Within PBE0-D3(BJ)//ωB97X-D3(BJ), the gas-phase dissociative ionization e⁻ + NbF5(CO) → NbF4(CO)⁺ + F + 2 e⁻ (remark: not checked against measurements) is found to have a thermochemical threshold energy at 0 K of 12.93 eV.